With HSE06-D3(BJ)//r2SCAN+rVV10 with a CCSD(T) cluster correction, we obtain for the etch step (*O)Si(OH)3 + H3PO4(g) → *OH + Si(OH)3(OPO(OH)2)(g) (H3PO4 breaking the last Si-O back bond; once the site has reacted with 2 H2O) on (101) surface of α-cristobalite SiO2 with a single-silanol density of 4.9 nm⁻² (1.63 nm² cell) (remark: r2SCAN+rVV10 missed its lab check on barriers) an activation energy Ea with respect to the adsorbed reactant state of 2.00 eV and a relative TS energy (separated reactants = 0) of 0.66 eV. With rev-vdW-DF2//r2SCAN+rVV10, we obtain for the reaction Si2H6(g) → SiH3* + SiH3* (dissociative adsorption; the two halves go to the two atoms of one dimer) at whichever two nearby dimer atoms give the lowest path (bare Ge and bare Ge) on clean Ge/Si(001)-(2×1) surface with three Ge layers on top (2.36 nm² cell) (remark: r2SCAN+rVV10 missed its lab check on barriers) an energy barrier measured from the adsorbed state of 1.06 eV, a saddle-point energy relative to the separated reactants of 0.60 eV, a reverse activation energy of 2.18 eV and an overall activation energy, largest rise from any state to a later one of 1.06 eV. Calculations on the etch step (*Si)GeH3 + HF(g) + H2O(g) → *SiH + GeH3F(g) + H2O(g) (HF breaking the last Ge-Si back bond, with H2O as the proton's relay) on H/Si(111) at a coverage of one H on every top-layer Si atom (1.15 nm² cell) with HSE06-D3(BJ)//r2SCAN+rVV10 with a CCSD(T) cluster correction (remark: r2SCAN+rVV10 missed its lab check on barriers; the saddle covers only part of the step) yield an activation energy Ea with respect to the adsorbed reactant state of 2.19 eV, a relative TS energy (separated reactants = 0) of 1.60 eV and an E(TS) − E(adsorbed products) of 2.01 eV. Calculations on the etch step (*N)2(*NH)SiF + HF(g) + H2O(g) → (*N)(*NH)SiF2 + *NH + H2O(g) (HF breaking the Si-N back bond (to *N), with H2O as the proton's relay) on β-Si3N4(0001) with an OH coverage of 6.0 nm⁻² and a NH coverage of 6.0 nm⁻² (1.50 nm² cell) with HSE06-D3(BJ)//r2SCAN+rVV10 (remark: r2SCAN+rVV10 missed its lab check on barriers; the surface is metastable, as it has a lower form) yield an energy barrier from the adsorbed state of 1.37 eV, a transition-state energy vs. reactants at infinite separation of 0.28 eV and a reverse reaction barrier with the products still adsorbed of 0.71 eV. Calculations on the reaction SiH3CH3(g) → SiH2CH3* + H* (dissociative adsorption) at the two atoms of one dimer (bare Si and bare Si) on clean Si(001)-(2×1) with one subsurface C atom just below the reaction site (2.36 nm² cell) with RPBE//r2SCAN+rVV10 (remark: r2SCAN+rVV10 missed its lab check on barriers) yield an energy barrier measured from the adsorbed state of 0.32 eV, a saddle-point energy relative to the separated reactants of 0.27 eV and a reverse activation energy of 2.08 eV. With HSE06-D3(BJ)//r2SCAN+rVV10, we obtain for the reaction O-AlCl2* + H2O → O-AlCl(OH)* + HCl (co-reactant's ligand exchange; following O-H* + AlCl3 → O-AlCl2* + HCl; the grafted Al is bonded to one O and one OH of the surface) on a-InGaZnO4 with 6.9 OH/nm² (1.16 nm² cell) (remark: r2SCAN+rVV10 missed its lab check on barriers; a higher saddle may lie on the way; one patch of a glass that a learned potential made; the barrier may be largely the molecule's release from another site) an energy barrier measured from the adsorbed state of 0.89 eV, a saddle-point energy relative to the separated reactants of 0.06 eV, a reverse activation barrier measured from the adsorbed final state of 0.09 eV and an overall barrier height, largest energy difference between any state and a later, higher one, counting desorption of 1.31 eV. With RPBE//r2SCAN+rVV10, we obtain for the reaction O-H* + HfCl4 → O-HfCl3* + HCl (first ligand exchange) on hydroxylated α-Al2O3(1-102), with 4.1 terminal OH and 4.1 bridging OH per nm² (1.22 nm² cell) (remark: r2SCAN+rVV10 missed its lab check on barriers) an activation barrier from an intermediate of 1.25 eV, a saddle-point energy relative to the separated reactants of 0.11 eV, a backward barrier from an intermediate of 1.42 eV and an overall barrier height, largest energy difference between any state and a later, higher one, counting desorption of 1.25 eV.